Calculations on an isolated Fe adatom on Rh(110) with transition-state theory on RPBE with PBEsol's prefactor (remark: the same calculation in r2SCAN+rVV10 missed its lab check on barriers) yield a rate per path of hopping in the second easiest direction (25 °C) of 1e-09 s⁻¹, a rate per path of hopping in the second easiest direction (100 °C) of 2.1e-05 s⁻¹, a rate per path of hopping in the second easiest direction (250 °C) of 1.7 s⁻¹ and a rate per path of hopping in the second easiest direction (400 °C) of 880 s⁻¹.
With transition-state theory on PBEsol, we obtain for an isolated Ag adatom on Ir(110) (remark: the same calculation in r2SCAN+rVV10 missed its lab check on barriers) a rate per path of hopping in the second easiest direction (25 °C) of 2.9e-05 s⁻¹, a rate per path of hopping in the second easiest direction (100 °C) of 0.076 s⁻¹, a rate per path of hopping in the second easiest direction (250 °C) of 600 s⁻¹ and a rate per path of hopping in the second easiest direction (400 °C) of 88000 s⁻¹.